Computed values

SCAN gives α-Zr [P63/mmc] a density of states within about 0.2 eV of the Fermi level of 0.882 states/eV per atom and a mean Fermi velocity of 3.308 10⁵ m/s. rev-vdW-DF2 predicts that a nanosheet of Ge1 Sc2 Se4 (remark: doubtful) has an electron affinity of 5.2 eV. SevenNet-0 (machine-learned potential) predicts that C2 Ge2 Si3 Zr1 [P3m1, no. 156] has a volume of 15 Å³/atom. PBEsol predicts that Co3 Ir1 [Pmm2, no. 25] has a formation energy of 0.0 eV/atom. LDA gives Br2 Cl2 Ga1 In1 [C2/m, no. 12] (+2% biaxial strain parallel to (100), zero out-of-plane strain) an energy relative to the unstrained cell of 4.879 meV/atom and a mean in-plane stress, positive in tension of 1.489 GPa. PET-MAD-S 1.6 (machine-learned potential) predicts that Ba1 O6 Pb1 Zr2 [Pmm2, no. 25] (ε_biax = +1% in the (001) plane) has a volume of 15 Å³/atom. MACE-MPA-0 (machine-learned potential) gives Mg1 Pb1 S2 [R-3m, no. 166] a volume of 22 Å³/atom. PBEsol gives C4 Fe3 Ru1 [R3, no. 146] (remark: doubtful: the gap is so narrow that the bands may be inverted) an electron effective mass of 1.23 m_e.